| formula | symmetry | system | method | ionisation energy [eV] |
|---|---|---|---|---|
| (010) HgCd₃S₄ surface | No. 31 | t_film = 14.3 Å | HLE17 | 7.4 |